Computed values

HSE06 run on Zr₂InN (Cmcm, orthorhombic), (001) surface, 4.6 Å slab (remark: doubtful: it includes the strain energy of another functional's geometry) finished: γ_surf = 1.29 J/m2
r²SCAN+rVV10 run on Y₂Pd₄GaGe₃ (C222, orthorhombic) finished: DOS within ~0.4 eV of EF = 0.464 states/eV per atom
LDA run on AsP, Ge substituting for As in a sheet, 12.5% Ge finished: E_vac − E_CBM = 5.03 eV
rev-vdW-DF2 run on ZrSe2 (R-3m) finished: V/N = 26.0 Å³ per atom
HSEsol run on ZrPtZnIn, (110) film, t ≈ 9 Å, outermost In atoms replaced with Al (remark: doubtful: the gap is so narrow that the bands may be crossed or inverted) finished: calculated band gap Eg = 0.10 eV
r²SCAN+rVV10 run on NbMoCo₆ (Pmm2, orthorhombic) finished: DOS within ~0.4 eV of EF = 0.854 states/eV per atom, spin polarisation in the vicinity of the Fermi level = -41.00 %, maximum site-projected spin moment = 1.393 μB
PBEsol run on Cs₂I₃BrF₂ (I4mm, tetragonal) finished: E_form = -1.52 eV/atom
r2SCAN run on TaNb₆MoC₄ (P3m1, trigonal) finished: DOS within ~0.4 eV of EF = 0.395 states/eV per atom
HSE06 run on Al₂CO (R3̄m, rhombohedral), Sn_Al (next to 6 C), substitution level 1/16 (remark: doubtful: it includes the strain energy of another functional's geometry) finished: substitution energy = 5.21 eV
HSE06 run on CdHgZn₂Te₄ (Amm2, orthorhombic), neutral Teᵢ, 32-atom host supercell finished: calculated largest Eg near the Fermi energy = 0.679 eV, calculated E_gap (HOMO-LUMO) = 0.679 eV
WC run on ordered Ba₀.₅Sr₀.₅ (I4₁/amd, tetragonal) finished: DOS within ~0.2 eV of EF = 0.955 states/eV per atom
PBEsol run on hexagonal YGaO₃ (P6₃cm, hexagonal), Hg_Ga, substitution level 1/6 finished: net spin magnetization integrated over the cell = 1 μB, maximum site-projected spin moment = 0.184 μB
PET-MAD-S 1.6+D3(BJ) (machine-learned potential) run on Mo₃S₃SeTe₂ (Cm, monoclinic), neutral Te_S (site 1 of 2), 36-site supercell, all Δμ = 0 relative to the elemental phases finished: E_f = 1.23 eV
PBEsol run on Ba₂Au₆Tl₃In₃ (Pm, monoclinic) finished: E_form = -0.41 eV/atom
r2SCAN run on La₅In₂As (I4/mcm, tetragonal), neutral v_La (14-fold site), 32-atom host supercell finished: DOS within ~0.4 eV of EF = 0.824 states/eV per atom
MACE-MPA-0 (machine-learned potential) run on La₂ZnSi (P2₁/m, monoclinic), (010) surface, 10.3 Å slab finished: γ_surf = 0.85 J/m2
TASK run on HgPo (P3121), (10-10) surface, 5.3 Å film finished: calculated band gap Eg = 0.90 eV
r²SCAN+SOC run on Cs2BiF6 (Fm-3m), (110) surface, 9.9 Å film finished: electron work function = 5.76 eV
SCAN+rVV10 run on ScAlGe, (100) film, roughly 8 angstroms thick, using the ordered phase's crystallographic axes, outermost aluminum atoms replaced by indium finished: DOS within ~0.2 eV of EF = 0.448 states/eV per atom
r2SCAN run on YMnSiN (P4/nmm, tetragonal), (100) surface, 5.4 Å slab (remark: doubtful: it includes the strain energy of another functional's geometry) finished: γ_surf = 1.86 J/m2
r2SCAN run on Mg₅Rh₆Bi (C2/m, monoclinic) finished: lattice constant a = 4.433 Å, b lattice parameter = 13.26 Å, c = 6.254 Å
PBEsol run on Ru₂Ir₃Zn (P4/mmm, tetragonal), (101) surface, 13.1 Å slab finished: electron work function = 4.73 eV
MS-PBEl run on HfAuAl (P31m, trigonal), neutral Heᵢ, 27-atom host supercell finished: DOS within ~0.4 eV of EF = 0.408 states/eV per atom
r²SCAN+rVV10 run on MnPd₂O₆ (P3̄1m, trigonal), neutral v_Pd, 27-atom host supercell finished: average outward displacement of the defect's nearest neighbors = 0.180 Å, max. displacement of host atoms = 0.197 Å
PBEsol run on LaAu₂Zn₂ (I4/mmm, tetragonal) finished: DOS within ~0.4 eV of EF = 0.538 states/eV per atom
BEEF-vdW run on Mn3Pd12Sb (P4/mmm), neutral Pd vacancy (site 4 of 5), 32-atom cell finished: DOS within ~0.4 eV of EF = 0.719 states/eV per atom, spin polarisation in the vicinity of the Fermi level = 4.71 %, net spin magnetization integrated over the cell = 27.31 μB, maximum site-projected spin moment = 4.000 μB
HSE12s run on SnGeSSe₃ (P2₁/m, monoclinic), sheet, number of layers: 2 finished: E_vac − E_CBM = 5.46 eV
r2SCAN run on Pd₇Ge (Fm3̄m, cubic), neutral v_Pd (next to 12 Pd), 32-atom host supercell finished: DOS within ~0.4 eV of EF = 1.052 states/eV per atom
SevenNet-0 (machine-learned potential) run on TiPtSO3 (Cm) finished: E_form = -1.41 eV/atom
r²SCAN+SOC run on B1 InSe, Re_In, substitution level 1/16 finished: DOS within ~0.4 eV of EF = 0.372 states/eV per atom
HSE06 run on AlBP₂ (Pmn2₁, orthorhombic), (100) surface, 15.5 Å slab finished: γ_surf = 0.49 J/m2
PBEsol+DMFT run on Sc₂ZrCo₃ (P3̄m1, trigonal) finished: largest paramagnetic-state d-shell local moment at long times = 0.404 μB, instantaneous d-shell moment (maximum over sites) = 1.465 μB